First-principles data

[r2SCAN + T-matrix and Boltzmann transport] 4H-carborundum (space group No. 186), W_{C} defect, polytype 4H, h site, charge q = +2, relaxed off-site into a configuration resembling W_i–V_C, free-carrier scattering omitted, defect density 1e20/cm³, directional average (remark: this method missed its lab check on dopants that give free carriers; the defect's scattering is probably a little low): lattice thermal conductivity κL at 200 K = 117 W m⁻¹ K⁻¹, lattice thermal conductivity κL at 400 K = 69.8 W m⁻¹ K⁻¹, lattice thermal conductivity κL at 600 K = 54.3 W m⁻¹ K⁻¹